DFT results

formula  space group  case  method  remark  top optical phonon [cm⁻¹]
rhombohedral ZnCd3SeTe3  R3m, #160  -2.25% biaxial strain in the (10-10) plane  HSE06  without LO-TO splitting  220
trigonal RuW2Ta3  P3m1, #156  -  PBEsol  without LO-TO splitting  202